First-principles data

With r2SCAN meta-GGA, we obtain for CsTa8Si2Te8 [P4/m] a crystallographic density D$_{x}$ of 8.26 g cm⁻³, an E$_{coh}$ per atom of 5.51 eV atom⁻¹ and a total density of states (TDOS) at E$_{F}$ of 0.128 per eV per atom.

With r2SCAN meta-GGA, we obtain for Al$_{2}$MgK$_{4}$SiO$_{8}$ [P-4] a crystallographic density D$_{x}$ of 2.78 g cm⁻³ and an E$_{coh}$ per atom of 5.14 eV atom⁻¹.